Computed values

Task: estimate the transition-state theory on optB88-vdW//r2SCAN+rVV10 result for the reaction N-H* + MoCl5 → N-MoCl4* + HCl at a full inhibitor layer of acetylacetone (enol) (bound by Hacac + NH2* → C5H7O2* + NH3; 3.4 per nm²) on amorphous Si3N4 with 4.3 NH2 and 4.3 NH per nm² (1.16 nm² cell, gas at 10 Pa) (remark: not checked against measurements; from a constrained structure, not a true saddle; its edge-sharing tetrahedra may be unusually reactive; one patch of a glass that a learned potential made; the final products' energy is unknown; the slab has a lower form; with estimated vibrations).
Answer: log10 of the net rate per site in s⁻¹ at 250 °C, ignoring competing reactions -48.2, log10 of the net rate per site in s⁻¹ at 400 °C, ignoring competing reactions -37.8 and log10 of the net rate per site in s⁻¹ at 550 °C, ignoring competing reactions -31.3

Q: What does r2SCAN+rVV10 give for Na single atom + V_Se(top) in free-standing 1H-MoSe$_2$ monolayer (where it lands from above, in a periodic sheet of 80 atoms)?
A: The HOMO level, with the atom-side vacuum level as zero is -4.64 eV and the LUMO energy referenced to vacuum at the atom-bearing face is -4.03 eV.